Computed values

formula & symmetry & system & method & result \\
\hline
sodium barium gallium fluoride (NaBaGaF$_6$) & P312, #149 & point defect $\mathrm{H_{i}}^{0}$, simulation box of 27 atoms & DFT (LDA) & calculated widest band gap in the vicinity of the Fermi level 2.635 eV; calculated energy of the lowest unoccupied state relative to the highest occupied state 2.635 eV \\
InGa$_4$P$_2$Sb$_3$ & R3m, #160 & point defect $\mathrm{P_{i}}^{0}$, relative to the pure elements, supercell of 30 atoms & DFT-PBEsol & energy of formation 2.47 eV \\